DFT results

Formula & Space group & Case & expt. & Functional & Remark & Result \\
\hline
Ba$_{2}$CuHgS$_{4}$ & #123 & neutral Hg on the S site (HgS) (5-fold site), 32 atoms/cell & - & DFT-r2SCAN & - & mean outward shift of the defect site's first shell of neighbours -0.034 Å; largest shift of a host atom 1.610 Å \\
ordered MgGe$_{0.5}$Si$_{0.5}$O$_{3}$ & #146 & neutral vacancy on the O sublattice (VO) (site 2 of 2), 40 atoms/cell & - & DFT (LDA) & - & mean outward shift of the defect site's first shell of neighbours -0.015 Å; largest shift of a host atom 0.377 Å \\
BN & #187 & two-dimensional structure, 4-layer slab & - & rVV10 & doubtful & ionization potential 5.91 eV \\
ordered Ga$_{0.8}$Al$_{0.2}$P$_{0.4}$As$_{0.6}$ & #119 & - & - & DFT-HSE06 & - & calculated smallest direct gap 2.080 eV \\
W2MoSi6 & C222 & (001) surface, 13.3 Å film & - & DFT-PBEsol & - & work function 4.35 eV \\
ordered Si$_{0.5}$Ge$_{0.5}$ & #156 & neutral vacancy on the Si sublattice (VSi) (site 2 of 6), 48 atoms/cell & - & DFT (LDA) & - & mean outward shift of the defect site's first shell of neighbours -0.184 Å; largest shift of a host atom 0.367 Å \\
ScGa$_{2}$AlO$_{6}$ & #146 & - & - & DFT-PBEsol & - & mean electron effective mass 0.37 electron masses \\
AlB2-type MgB$_{2}$ & #191 & Cd at the Mg position (CdMg), 1/8 substitution & - & MACE-MPA-0 (machine-learned potential) & - & substitution energy 2.12 eV \\
L21 Co$_{2}$CrSi & - & - & - & BLYP & - & net magnetic moment 1.00 μB per atom \\
TiTaSi$_{4}$ (110) & #22 & 4.1 Å thick layer & - & DFT-PBEsol & - & surface energy 2.19 J/m² \\
TaIrSi$_{2}$ (010) & #31 & 11.2 Å thick layer & - & DFT-PBEsol & - & density of states within about 0.2 eV of the Fermi level 0.629 states/eV per atom \\
NiB & Cmcm & (001) surface, 8.9 Å film & - & DFT-PBEsol & - & mean distance to the nearest neighbour 1.928 Å; distance between the film's outermost nuclei 7.334 Å; shortest distance between two atoms 1.786 Å \\
2H epsilon-GaSe & - & two-dimensional structure, 1 ML & GaSe (phase not stated): electron affinity 3.35 eV & DFT (LDA) & - & electron affinity 4.20 eV \\
hcp Co & #194 & - & - & DFT-PBEsol & doubtful & density of states within about 0.4 eV of the Fermi level 0.979 states/eV per atom \\
As2Se3 & C2/m & sheet, 1 layer & - & RPBE+D3 & - & ionization potential 5.04 eV \\
ScTaRu$_{2}$Si$_{2}$ & #31 & - & - & PET-OMat-S (machine-learned potential) & - & formation energy -0.76 eV per atom \\